Computed values

With r2SCAN meta-GGA, we obtain for the (031) surface of Ti3BO in Pmn21 a surface energy σ of 2.38 J/m².
Calculations on a (010)-oriented W4BeB4 surface in Cmcm with DFT (PBEsol) yield a surface energy σ of 2.45 J/m².
With r2SCAN meta-GGA, we obtain for a (010)-oriented KNa11BiNb3O16 surface in Cm a surface energy σ of 0.92 J/m².
Calculations on a (210)-oriented TaIrAs surface in Pnma with r2SCAN meta-GGA yield a surface energy σ of 0.76 J/m².
With r2SCAN meta-GGA, we obtain for a (0001)-oriented PtMo2N3 surface in P-6m2 a surface energy σ of 2.66 J/m².
With r2SCAN meta-GGA, we obtain for a (001)-oriented CuHg surface in P4/nmm a surface energy σ of 0.57 J/m².
With r2SCAN+rVV10, we obtain for a (0001)-oriented KBaGaC6 surface in P-3m1 a surface energy σ of 0.24 J/m².
With r2SCAN+rVV10, we obtain for the (100) surface of Cs6Pb5GaBr18 in P-1 a surface energy σ of 0.23 J/m².
With r2SCAN meta-GGA, we obtain for a (10-16)-oriented YPt2Sn surface in P63/mmc a surface energy σ of 1.37 J/m².
With r2SCAN meta-GGA, we obtain for a (20-21)-oriented ReCo surface in P-6m2 a surface energy σ of 3.09 J/m².
With r2SCAN meta-GGA, we obtain for a (0001)-oriented ordered Ge0.75Si0.25 surface in P3m1 (remark: may be polar) a surface energy σ of 1.42 J/m².
With r2SCAN meta-GGA, we obtain for a (10-10)-oriented Hf2GaN surface in P63/mmc a surface energy σ of 1.67 J/m².